First-principles data

Formula; Space group; Method; Incompressibility [GPa]
TiTa2C2; Immm; HSE06; 234
AuSnSb; F-43m; PET-OMat-S (machine-learned potential); 68
IrIn2; I4/mcm; r2SCAN; 103
Pb2CrSbO6; C2/m; r2SCAN; 173
Al4PAs3; P-4m2; GFN1-xTB (tight binding); 69
LaY4Cd; P4/mmm; PBEsol; 43
ordered SrHf0.5Zr0.5P2; P2/m; PBEsol; 83
ordered Al0.8Ga0.2P0.2As0.8; R3m; PET-MAD-S 1.6 (machine-learned potential); 70
ordered In0.2Ga0.4Al0.4Sb; I-4m2; PET-OMAD-S (machine-learned potential); 47
Ti3N; Cmmm; PBEsol; 148
In3GaAl2N6; P3m1; PBEsol; 160
K2HfWO6; Fm-3m; PBEsol; 184
HfPtNiIn; F-43m; PET-OMat-S (machine-learned potential); 161
ordered Cs0.25Rb0.75Cl2; Cm; PET-OMAD-S (machine-learned potential); 14
MgBi2F8; C2/m; PBEsol; 68
W3NbC2N2; Pmm2; PET-OMat-S (machine-learned potential); 355
NbVN2; P3m1; PET-MAD-S 1.6 (machine-learned potential); 225
Mg2Sc2Ag3Zn; P-4m2; PBEsol; 81
LiAuTe; P63mc; PBEsol; 59
CsRbLi4BiSb; Pmm2; LDA; 19
Bi2STeBr2; P3m1; PET-MAD-S 1.6+D3(BJ) (machine-learned potential); 22
Ca2AsCl; P4/mmm; PBEsol; 45
ZrSiC2; P3m1; PET-OMAD-S (machine-learned potential); 157
Ta2Hf2MoP5; P-6m2; PET-OMat-S (machine-learned potential); 169